When Ni₂Pd₅Au₂ (P1̄, #2) is calculated with r2SCAN, the quadrupole coupling size (Au) is 55.6 MHz and the highest NQR line (Au) is 30.4 MHz.
When Y3RhAu2Zn3 (P-62m) is calculated with r2SCAN, the quadrupole coupling size (Au) is 145 MHz and the highest NQR line (Au) is 72.3 MHz.